First-principles data

With PET-MAD-S 1.6 (machine-learned potential), we obtain for K2GeBr6 (space group P4/mnc) a ΔEf of -1.4 eV/atom.
Calculations on rhombohedral bismuth oxysulphide (space group R3̄m) with SevenNet-0 (machine-learned potential) (remark: doubtful: it includes the strain energy of another functional's geometry) yield a ΔEf of -0.8 eV/atom.
With PBEsol, we obtain for tetragonal tantalum monoarsenide (space group I4₁md) a ΔEf of -0.6 eV/atom.
With SCAN, we obtain for tetragonal W₂CsP₂ (space group I4/mmm) (remark: doubtful: it includes the strain energy of another functional's geometry) a ΔEf of -0.3 eV/atom.